Ba1 La2 Mg1 Se5 (Pnma)
functional: r2SCAN+rVV10
magnetic moment: 0.00 μB per atom

CsAcTh2Te4 (R-3m)
functional: DFT-r2SCAN
magnetic moment: 0.00 μB per atom

NbMo3Co4Si4 (P1)
functional: DFT-r2SCAN
remark: the magnetic order is undecided
magnetic moment: 0.00 μB per atom

Al2 Au2 Fe3 (I4/mmm)
functional: DFT-r2SCAN
magnetic moment: 0.00 μB per atom

Al18 As1 N17 (Fmm2)
functional: r2SCANh
magnetic moment: 0.00 μB per atom

Ba5 Bi2 S2 (Cmc21)
functional: r2SCAN+rVV10
magnetic moment: 0.00 μB per atom

CsPd5AlS2 (P4/mmm)
functional: DFT-r2SCAN
magnetic moment: 0.00 μB per atom

Pt1 Sc1 Te1 (P-3m1)
functional: DFT-r2SCAN
magnetic moment: 0.00 μB per atom

O24 Sc9 Tl7 (R-3)
functional: DFT-r2SCAN
magnetic moment: 0.00 μB per atom

CsSc3S4 (R-3m)
functional: r2SCAN+rVV10
magnetic moment: 0.00 μB per atom

I2 Sn2 Te1 (R-3m)
functional: r2SCAN+rVV10
magnetic moment: 0.00 μB per atom

As2 Si1 Te4 (P42/m)
functional: r2SCAN+rVV10
magnetic moment: 0.00 μB per atom

Li1 Ni1 O8 P2 Ti1 (P21/m)
functional: r2SCAN+U
magnetic moment: 0.00 μB per atom

F18 Hg3 Y4 (I-43m)
functional: DFT-r2SCAN
magnetic moment: 0.00 μB per atom

Ca5 Mo2 O32 Re6 (P-1)
functional: DFT-r2SCAN
magnetic moment: 0.00 μB per atom

Ni7 Pt48 Y2 Zn7 (Fm-3m)
functional: DFT-r2SCAN
remark: the magnetic order is undecided
magnetic moment: 0.20 μB per atom

O24 Pt1 Sn8 Sr7 (P4mm)
functional: DFT-r2SCAN
magnetic moment: 0.00 μB per atom

Cs2 Te2 Zn1 (P-4m2)
functional: r2SCAN+rVV10
magnetic moment: 0.00 μB per atom

Co1 In1 Rh1 Zr5 (P4/mmm)
functional: DFT-r2SCAN
remark: the magnetic order is undecided
magnetic moment: 0.00 μB per atom

Mo2 Si1 (P4/nmm)
functional: DFT-PBEsol
magnetic moment: 0.00 μB per atom

CdSc2Se4 (Fd-3m)
functional: DFT-r2SCAN
magnetic moment: 0.00 μB per atom

In2 O5 Pb1 (Cmcm)
functional: DFT-r2SCAN
magnetic moment: 0.00 μB per atom

CaB6 (Pm-3m)
functional: DFT-r2SCAN
magnetic moment: 0.00 μB per atom

B1 Cl1 H4 Na2 (I41/a)
functional: r2SCAN+rVV10
magnetic moment: 0.00 μB per atom